Relaxed structures from a DFT study of the reaction CO* → C* + O* on Si-terminated TaSi2(10-12) precovered with 5.9 O per nm²

They can include metastable forms and reference structures, such as a clean host or a free molecule. Learned potentials proposed many of the starting structures, and made any amorphous part.

A slab (O9Si60Ta27), relaxed in rev-vdW-DF2 with the first 45 atoms held:
96
Lattice="14.3049 0 0 -4.6427 10.6756 0 0 0 22.5" pbc="T T F"
Si 10.787 1.638 6
Si 6.519 2.264 6.038
Si -0.298 5.197 6
Si 9.74 5.822 6.038
Si 2.923 8.755 6
Si -1.344 9.381 6.038
Si 13.721 0.529 6.488
Si 2.636 4.087 6.488
Si 5.857 7.646 6.488
Ta 8.317 0.564 6.88
Si 4.068 1.101 6.86
Ta 11.538 4.123 6.88
Si 7.289 4.66 6.86
Ta 0.454 7.681 6.88
Si 10.509 8.218 6.86
Ta 0.257 3.004 7.31
Ta 3.478 6.563 7.31
Ta 6.698 10.121 7.31
Ta 1.67 0.107 7.74
Ta 4.891 3.665 7.74
Ta 8.112 7.224 7.74
Si 9.069 3.049 7.759
Si -2.015 6.607 7.759
Si 1.205 10.166 7.759
Si 12.182 1.921 8.132
Si 1.098 5.48 8.132
Si 4.319 9.038 8.132
Si 6.761 2.045 8.581
Si 2.493 2.671 8.62
Si 9.981 5.604 8.581
Si 5.714 6.229 8.62
Si -1.103 9.162 8.581
Si 8.935 9.788 8.62
Si 9.695 0.936 9.069
Si -1.389 4.494 9.069
Si 1.831 8.053 9.069
Si 0.042 1.508 9.442
Si 3.263 5.067 9.442
Si 6.483 8.625 9.442
Ta 4.291 0.971 9.461
Ta 7.512 4.53 9.461
Ta 10.733 8.088 9.461
Ta 10.536 3.411 9.891
Ta -0.548 6.97 9.891
Ta 2.672 10.528 9.891
Si 5.046 3.454 10.322
Ta 0.864 4.055 10.317
Si 8.259 7.004 10.31
Si -2.788 10.571 10.329
Ta 11.935 0.526 10.412
Ta 4.075 7.674 10.397
Si 8.191 2.301 10.684
Si 11.389 5.869 10.662
Si 0.331 9.444 10.735
Si 5.963 5.988 11.121
Si 9.218 9.599 11.141
Si 2.769 2.46 11.236
Si 12.77 3.037 11.239
Si 1.674 6.678 11.213
Si 4.89 10.167 11.254
Si 5.659 1.333 11.635
Si -2.227 8.456 11.638
Si 8.897 4.885 11.659
Ta 0.378 1.37 12.005
Ta 3.446 5 12.044
Ta 6.747 8.438 11.981
Si 10.315 1.965 12.105
Si -0.804 5.545 12.109
Si 2.394 9.152 12.127
Ta 6.605 3.765 12.359
Ta 9.699 7.366 12.421
Ta 3.343 0.203 12.485
Ta 11.14 4.497 12.811
Ta 7.889 0.946 12.861
Si 1.056 4.213 12.902
Ta -0.03 8.073 12.957
Si 4.546 7.278 13.1
Si 12.347 0.332 13.194
Si 4.309 2.924 13.221
O 1.519 0.249 13.535
Si 6.654 6.096 13.464
O 7.906 7.273 13.481
Si 9.915 9.771 13.495
Si 8.932 3.319 13.647
Si 1.857 6.421 13.658
Si -2.4 6.794 13.689
O 0.259 2.949 13.788
O 6.589 9.842 13.816
Si 12.812 3.008 13.94
Si 4.841 9.964 13.928
Si 5.583 0.54 14.014
O -0.122 9.889 14.006
O 4.179 1.61 14.302
O 12.431 1.472 14.44
O 4.405 8.419 14.373
O -1.271 7.602 14.547
